1. BiAl₂Pd₉ [P4/mmm], neutral aluminum-site vacancy, periodic cell with 48 atoms: HSE03 DOS near EF (about ±0.4 eV) 0.446 states/eV per atom
2. Cu₃Pd₃Mg₂ [Pmmm], neutral copper-site vacancy (next to 4 Cu, 4 Mg and 4 Pd), periodic cell with 32 atoms: r²SCAN+D3(BJ)-ATM DOS near EF (about ±0.4 eV) 0.258 states/eV per atom
3. InPd₅Ge [P4/mmm], lithium dopant on a palladium site (12-fold site), 1/20 substitution: r²SCAN-L DOS near EF (about ±0.4 eV) 0.288 states/eV per atom
4. Zr4C2SbS [P-6m2]: DFT-PBEsol DOS near EF (about ±0.4 eV) 0.371 states/eV per atom
5. fluorite-type PtSn2 [Fm-3m]: r²SCAN+rVV10+SOC DOS near EF (about ±0.4 eV) 0.323 states/eV per atom
6. LaSc5Rh4 [P4/mmm], neutral Sc-on-Rh antisite (site 2 of 2), 40-atom cell: DFT-PBEsol DOS near EF (about ±0.4 eV) 0.778 states/eV per atom
7. In₆Ag₆Ca [C2/m], zinc dopant on a silver site (site 1 of 2), 1/12 substitution: N12 DOS near EF (about ±0.4 eV) 0.335 states/eV per atom
8. Al₆Ru₅ [C2/m]: r²SCAN+D3(BJ)-ATM DOS near EF (about ±0.4 eV) 0.668 states/eV per atom